Calculated properties

crystal, case, theory, remark, result
Σ5 (210)[001] symmetric tilt grain boundary in L12 Al3Sc, "pulled along its normal at 0 K with the lateral lattice held, 56-site bicrystal 4.1 Å across at its narrowest with boundaries 13 Å apart, 450 eV cutoff, strain counted from the clean bicrystal's length, tension positive", RPBE, -, axial stress at an applied strain of 16.5% 11.4 GPa; axial stress at an applied strain of 17.25% 11.4 GPa
Zr substituting for Al at the Σ5 (210)[001] symmetric tilt grain boundary in CsCl-type NiAl, "one Zr atom per 0.37 nm² of boundary, pulled along its normal at 0 K with the lateral lattice held, 88-site bicrystal 5.7 Å across at its narrowest with boundaries 14 Å apart, strain counted from the clean bicrystal's length, tension positive", RPBE, not fully relaxed, axial stress at an applied strain of 15% 10.3 GPa
interstitial O at the Σ5 (210)[001] symmetric tilt grain boundary in fcc Cu, "one O atom per 0.14 nm² of boundary, pulled along its normal at 0 K with the lateral lattice held, 30-site bicrystal 3.6 Å across at its narrowest with boundaries 12 Å apart, strain counted from the clean bicrystal's length, tension positive", r2SCAN, "a rearranged structure's, as it has already given way in part", axial stress at an applied strain of 21% 9.6 GPa; axial stress at an applied strain of 24% 11.9 GPa; axial stress at an applied strain of 27% 13.8 GPa; axial stress at an applied strain of 30% 15.4 GPa
Σ7 (21-30)[0001] symmetric tilt grain boundary in hcp Ru, "pulled along its normal at 0 K with the lateral lattice held, 54-site bicrystal 4.3 Å across at its narrowest with boundaries 12 Å apart, 450 eV cutoff, strain counted from the clean bicrystal's length, tension positive", r2SCAN, not fully relaxed, axial stress at an applied strain of 13.5% 19.9 GPa; axial stress at an applied strain of 15% 20.0 GPa
perfect crystal of C11b MoSi2, "pulled normal to (112) at 0 K with the lateral lattice held and no shear, in its smallest cell, which allows no slip, tension positive", r2SCAN, -, axial stress at an applied strain of 0% 0.0 GPa; axial stress at an applied strain of 3% 13.0 GPa; axial stress at an applied strain of 6% 22.9 GPa; axial stress at an applied strain of 9% 30.2 GPa; axial stress at an applied strain of 12% 34.9 GPa; axial stress at an applied strain of 15% 36.9 GPa
Σ9 (221)/[1-10] symmetric tilt grain boundary in face-centred cubic Ir, "pulled along its normal at 0 K with the lateral lattice held, 76-site bicrystal 5.4 Å across at its narrowest with boundaries 13 Å apart, 450 eV cutoff, strain counted from the clean bicrystal's length, tension positive", RPBE, -, axial stress at an applied strain of 0% 0.0 GPa; axial stress at an applied strain of 3% 13.6 GPa; axial stress at an applied strain of 6% 23.7 GPa; axial stress at an applied strain of 9% 28.6 GPa
interstitial N at the Σ3 (111)[1-10] symmetric tilt grain boundary in bcc Mo, "one N atom per 0.17 nm² of boundary, pulled along its normal at 0 K with the lateral lattice held, 30-site bicrystal 4.5 Å across at its narrowest with boundaries 14 Å apart, strain counted from the clean bicrystal's length, tension positive", RPBE, not fully relaxed, axial stress at an applied strain of 24% 18.6 GPa